With r²SCAN shifted to the HSE06 gap, we obtain for K₃Ca(PO₄)₂ [C2/m] an optical constant n at 589 nm of 1.20.